Simulation summary

1. Ag₂SCl₆ (C2/m, no. 12): PET-MAD-S 1.6 (machine-learned potential) (remark: without LO-TO splitting) highest zone-center phonon 326 cm-1